* palladium platinum sulfide PdPt3S4 [P42/m], neutral Pd antisite on the S site, 32-atom host supercell, chemical potentials taken from the elemental phases: optB88-vdW formation enthalpy 2.99 eV
* indium gallium aluminum nitride In6GaAlN8 [Cm], neutral vacant In site (site 2 of 6), 32-atom host supercell, chemical potentials taken from the elemental phases: SevenNet-l3i5 (machine-learned potential) formation enthalpy 5.94 eV
* Nb-Mo-Ru-Ag compound Nb2MoRu4Ag [P4/mmm], substitutional Cu on the Ag site, site fraction 1/4: HSE06 hybrid DFT substitution energy E_sub -0.93 eV
* TiWCr2N2 [P4mm], (110) surface, 8.3 Å film: OFR2 mean density of states in a window of roughly ±0.2 eV centred on E_F 0.438 states/eV per atom
* CaHf11Al4N4 [Cm]: optB88-vdW mean density of states in a window of roughly ±0.4 eV centred on E_F 0.527 states/eV per atom
* calcium copper tungsten oxide CaCuW2O8 [P-1], substitutional P on the O site (site 4 of 4), site fraction 1/32: r2SCAN meta-GGA computed max. energy gap near E_F 1.305 eV, computed HOMO-LUMO energy gap ΔE_HL 0.361 eV
* MgZn4Se4Te [Cm]: PET-OMAD-S (machine-learned potential) softest optical mode frequency at q = 0 (negative if unstable) 48.62 cm^-1
* ZrAg5 [C2/m]: HSE06 hybrid DFT (remark: doubtful: it includes the strain energy of another functional's geometry) ΔE_f 0.03 eV/atom
* Lu-Ni compound LuNi [Pnma], (010) surface plane, 4.0 Å thin film: DFT (PBEsol) work function 3.46 eV
* SrCaNCl [R3m]: r2SCAN meta-GGA computed band gap 2.43 eV
* magnesium vanadium oxide Mg2VO3 [C2/m], neutral Mg antisite on the vanadium site, 48-atom host supercell, chemical potentials taken from the elemental phases: DFT (PBEsol) formation enthalpy -2.33 eV
* PbCdSn2Te4 [P2/m], neutral Cd-on-Pb antisite, 32-atom cell: MS1 computed HOMO-LUMO energy gap ΔE_HL 0.000 eV